## In2AlGa2P4As (Cm), -1.2% uniaxial strain parallel to [100]
HSE06 hybrid DFT results
unit cell dimension a: 20.56 Å
b: 4.011 Å
lattice constant c: 5.714 Å
density: 4.355 g/cm³
average nearest-neighbor distance: 2.405 Å
shortest In nearest-neighbour distance: 2.526 Å

## NiAgCu6 (Pmm2)
r2SCAN meta-GGA results
unit cell dimension a: 2.616 Å
b: 8.406 Å
lattice constant c: 4.398 Å
density: 9.404 g/cm³
average nearest-neighbor distance: 2.504 Å
shortest Ni nearest-neighbour distance: 2.469 Å

## Fe3CoAl4 (P4/mmm), under 8 GPa pressure
DFT (PBEsol) results
unit cell dimension a: 2.802 Å
lattice constant c: 11.22 Å
density: 6.303 g/cm³
average nearest-neighbor distance: 2.427 Å
shortest Co nearest-neighbour distance: 2.428 Å
largest Co–ligand distance in the first coordination shell: 2.428 Å

## La4Y2Ge3Se3 (C2/m)
r2SCAN meta-GGA results
unit cell dimension a: 7.483 Å
b: 12.93 Å
lattice constant c: 7.511 Å
density: 5.768 g/cm³
average nearest-neighbor distance: 2.996 Å
β (conventional cell): 109.7 deg